[DFT (r2SCAN)] ZrTa2WC4 (C2/m): avg. distance from Ta to its 6 NNs = 2.228 angstrom
[hybrid DFT (HSE06)] Cu3TaNbO8 (P1) (remark: not the ground state): avg. distance from Ta to its 6 NNs = 2.007 angstrom
[DFT (r2SCAN)] Sc8TaSbS4 (Amm2): avg. distance from Ta to its 6 NNs = 2.917 angstrom
[hybrid DFT (HSE06)] SrGaTaO5 (C2/c): avg. distance from Ta to its 6 NNs = 1.980 angstrom